Q: What does MS-B86bl give for Ba2OSnSr (P4/mmm) (remark: doubtful: the cell and its end members may not have kept one structure)?
A: The enthalpy of mixing ΔH_mix from the Pm-3m end members Ba3SnO and Sr3SnO is 16.58 meV atom⁻¹.